Simulation summary

ordered Sc0.4Ga0.6N in Imm2, orthorhombic, cell parameters taken from Sc2Al3N5 by r²SCAN -> static εr 11
Ba2SH2 in P-3m1, trigonal, at 3 gigapascals by r²SCAN -> static εr 9
KTaO2 in P63/mmc, hexagonal by r²SCAN -> static εr 11
YLuNb2O8 in C2, monoclinic by GGA-PBEsol -> static εr 21